[PBEsol] Zn5SnSeTe5 [Cm]: electron band mass = 0.25 m_0